Computed values

[DFT (LDA)] Cu2C3S3 [P-1], Al_C defect (site 1 of 3), site fraction 1/12: density of electronic states g(E) within roughly 0.4 eV on either side of the Fermi level = 0.239 states/eV per atom
[hybrid DFT (HSE06)] VCo3Si5 [I-4m2]: density of electronic states g(E) within roughly 0.4 eV on either side of the Fermi level = 0.257 states/eV per atom
[SG4] TaNb2N3 [Imm2], O substituting for N (site 4 of 4), 1 in 12: density of electronic states g(E) within roughly 0.4 eV on either side of the Fermi level = 0.138 states/eV per atom
[DFT-PBEsol] CrPd3Au2 [P2/m], Pt_Pd defect (next to 6 Au, 2 Cr and 4 Pd), site fraction 1/12: density of electronic states g(E) within roughly 0.4 eV on either side of the Fermi level = 0.895 states/eV per atom, cell spin magnetic moment = 0.000 Bohr magnetons, largest local spin magnetic moment μ_spin = 3.185 Bohr magnetons
[DFT (r2SCAN)] Ti4Al3 [P63/m]: density of electronic states g(E) within roughly 0.4 eV on either side of the Fermi level = 0.669 states/eV per atom
[HSEsol] SnGeSi [P-3m1], neutral Si_Sn defect, 24-site supercell: density of electronic states g(E) within roughly 0.4 eV on either side of the Fermi level = 0.132 states/eV per atom
[hybrid DFT (HSE06)] Hf5TiZr2O2 [I4/mmm]: density of electronic states g(E) within roughly 0.4 eV on either side of the Fermi level = 0.534 states/eV per atom
[DFT (r2SCAN)] Sc4AgZn [P4/mmm]: density of electronic states g(E) within roughly 0.4 eV on either side of the Fermi level = 1.261 states/eV per atom
[DFT (r2SCAN)] MgSc2CSn [P2/m], Zn substituting for Mg, 1 in 6: density of electronic states g(E) within roughly 0.4 eV on either side of the Fermi level = 0.162 states/eV per atom
[hybrid DFT (HSE06)] PdAgF4 [C2/c], Se_F defect (2-fold site), site fraction 1/16: density of electronic states g(E) within roughly 0.4 eV on either side of the Fermi level = 0.136 states/eV per atom
[r²SCAN+D3(BJ)] Ta2WMoS8 [Imm2]: density of electronic states g(E) within roughly 0.4 eV on either side of the Fermi level = 0.335 states/eV per atom
[OFR2] Ta2Co3Si [P63/mmc]: density of electronic states g(E) within roughly 0.4 eV on either side of the Fermi level = 1.004 states/eV per atom
[HISS] Mg15Mn [P-6m2], Au_Mg defect (site 2 of 5), site fraction 1/30: density of electronic states g(E) within roughly 0.4 eV on either side of the Fermi level = 0.321 states/eV per atom, spin polarisation in the vicinity of the Fermi level = -3.32 %, largest local spin magnetic moment μ_spin = 4.711 Bohr magnetons
[DFT (LDA)] TiMo3Se8 [P-6m2], neutral Ti_i defect, 36-site supercell (remark: doubtful: the cells may differ in a second way, such as a distortion that only some of them made, so their differences needn't come from the stated change): density of electronic states g(E) within roughly 0.4 eV on either side of the Fermi level = 0.386 states/eV per atom
[optB88-vdW] Ba3Sc2BiO9 [P-3m1]: density of electronic states g(E) within roughly 0.4 eV on either side of the Fermi level = 0.580 states/eV per atom
[hybrid DFT (HSE06)] RuAgSn4 [Fmmm], Bi_Sn defect, site fraction 1/16: density of electronic states g(E) within roughly 0.4 eV on either side of the Fermi level = 0.265 states/eV per atom
[DFT-PBEsol] TaNb3C2 [Pmc21]: density of electronic states g(E) within roughly 0.4 eV on either side of the Fermi level = 0.421 states/eV per atom, modulus of rigidity (Hill average) = 131.9 GPa, E_Hill = 336.3 GPa, highest phonon frequency at q = 0 for the cell used in the calculation = 682.5 cm^-1, E_mix (ref. Nb2C and Ta2C, both Pnma) = 4.478 meV/atom, Poisson's ratio νH in the Hill approximation = 0.275
[DFT (LDA)] CaCo2SiP [I4mm], Ru_Co defect, site fraction 1/10: density of electronic states g(E) within roughly 0.4 eV on either side of the Fermi level = 0.598 states/eV per atom
[hybrid DFT (HSE06)] V2P [Pnma], Hf_V defect (13-fold site), site fraction 1/16: density of electronic states g(E) within roughly 0.4 eV on either side of the Fermi level = 0.496 states/eV per atom
[DFT (r2SCAN)] MoAl12 [Im-3], Ti substituting for Al, 4.17% Ti: density of electronic states g(E) within roughly 0.4 eV on either side of the Fermi level = 0.373 states/eV per atom
[DFT (LDA)] VAs4 [C2/c]: density of electronic states g(E) within roughly 0.4 eV on either side of the Fermi level = 0.500 states/eV per atom
[SOGGA] W2MoSi5C8 [R3m]: density of electronic states g(E) within roughly 0.4 eV on either side of the Fermi level = 0.335 states/eV per atom
[mBEEF] Hf4ZrTiN2 [C2/m]: density of electronic states g(E) within roughly 0.4 eV on either side of the Fermi level = 0.589 states/eV per atom
[HSEsol] TaNbRu6 [I4/mmm]: density of electronic states g(E) within roughly 0.4 eV on either side of the Fermi level = 0.873 states/eV per atom
[r²SCAN+SOC] permingeatite (Cu3SbSe4), Hf_Sb defect, site fraction 1/4: density of electronic states g(E) within roughly 0.4 eV on either side of the Fermi level = 0.397 states/eV per atom
[DFT (r2SCAN)] BaLaSi2 [P21/m], Hf_Ba defect, site fraction 1/8: density of electronic states g(E) within roughly 0.4 eV on either side of the Fermi level = 0.633 states/eV per atom
[DFT (r2SCAN)] δ-Pd2Al3, Ni_Al defect (11-fold site), site fraction 1/27: density of electronic states g(E) within roughly 0.4 eV on either side of the Fermi level = 0.282 states/eV per atom
[optB88-vdW] CaLaZn [I4mm], neutral Ca_Zn defect, 27-site supercell: density of electronic states g(E) within roughly 0.4 eV on either side of the Fermi level = 1.075 states/eV per atom
[DFT (LDA)] ScPd7Ga2 [I4/mmm], Li_Pd defect (4-fold site), 7.14% Li substitution: density of electronic states g(E) within roughly 0.4 eV on either side of the Fermi level = 0.273 states/eV per atom
[DFT (r2SCAN)] Sc4BiAs2 [P21/m], Pb_Bi defect, site fraction 1/4: density of electronic states g(E) within roughly 0.4 eV on either side of the Fermi level = 0.586 states/eV per atom
[SG4] Ca4Cd3HgGe4 [I-42m]: density of electronic states g(E) within roughly 0.4 eV on either side of the Fermi level = 0.288 states/eV per atom, E_mix (ref. CaHgGe and CaCdGe, both P4/nmm) = -2.747 meV/atom
[DFT-PBEsol] half-Heusler UNiSn, Zn_Ni defect, site fraction 1/8: density of electronic states g(E) within roughly 0.4 eV on either side of the Fermi level = 2.168 states/eV per atom, spin polarisation in the vicinity of the Fermi level = 81.02 %, cell spin magnetic moment = 17.48 Bohr magnetons, largest local spin magnetic moment μ_spin = 1.879 Bohr magnetons